Calculated properties

Q: What does PBEsol + Boltzmann transport give for the W-Rh compound WRh3 (P63/mmc) (remark: the same calculation in r2SCAN missed its lab check)?
A: The a-axis electron mean free path at 295 K, ρλ/ρph is 5.57 nm, the c-axis electron mean free path at 295 K, ρλ/ρph is 4.81 nm, the current-weighted electron mean free path along the a axis at 295 K is 7.54 nm and the c-axis electron mean free path at 295 K (current-weighted average) is 6.38 nm.

Q: What does r2SCAN + spin-orbit coupling + Boltzmann transport give for CsCl-type RuAl (remark: the same calculation in r2SCAN missed its lab check)?
A: The electron mean free path λ at 295 K, from the ρλ product and the phonon-limited resistivity is 8.23 nm and the electronic mean free path at 295 K, weighted by contribution to the current is 8.92 nm.

Task: estimate the PBEsol + Boltzmann transport result for the Li-Pd-Al compound Li2PdAl (F-43m) (remark: the same calculation in r2SCAN missed its lab check).
Answer: electron mean free path λ at 295 K, from the ρλ product and the phonon-limited resistivity 11.3 nm and electronic mean free path at 295 K, weighted by contribution to the current 12.0 nm

Task: estimate the r2SCAN + Boltzmann transport result for FeB-type HfSi (remark: this method missed its lab check).
Answer: a-axis electron mean free path at 295 K, ρλ/ρph 17.7 nm, electron mean free path λ along b at 295 K, from the ρλ product and the phonon-limited resistivity 17.3 nm, c-axis electron mean free path at 295 K, ρλ/ρph 18.5 nm, current-weighted electron mean free path along the a axis at 295 K 18.7 nm, current-weighted average electronic mean free path in the b direction at 295 K 18.4 nm and c-axis electron mean free path at 295 K (current-weighted average) 19.5 nm

Task: estimate the RPBE + Boltzmann transport result for AlB2-type TaB2 (remark: the same calculation in r2SCAN missed its lab check).
Answer: a-axis electron mean free path at 295 K, ρλ/ρph 5.02 nm, c-axis electron mean free path at 295 K, ρλ/ρph 4.88 nm, current-weighted electron mean free path along the a axis at 295 K 5.62 nm and c-axis electron mean free path at 295 K (current-weighted average) 5.53 nm

Q: What does r2SCAN + spin-orbit coupling + Boltzmann transport give for CsCl-type LiAg (remark: the same calculation in r2SCAN missed its lab check)?
A: The electron mean free path λ at 295 K, from the ρλ product and the phonon-limited resistivity is 12.8 nm and the electronic mean free path at 295 K, weighted by contribution to the current is 14.2 nm.

Task: estimate the PBEsol + Boltzmann transport result for B2 MgAu (Pm-3m) (remark: the same calculation in r2SCAN missed its lab check).
Answer: electron mean free path λ at 295 K, from the ρλ product and the phonon-limited resistivity 15.6 nm and electronic mean free path at 295 K, weighted by contribution to the current 16.9 nm

Task: estimate the r2SCAN + spin-orbit coupling + Boltzmann transport result for rocksalt HfN (remark: the same calculation in r2SCAN missed its lab check).
Answer: electron mean free path λ at 295 K, from the ρλ product and the phonon-limited resistivity 4.19 nm and electronic mean free path at 295 K, weighted by contribution to the current 4.35 nm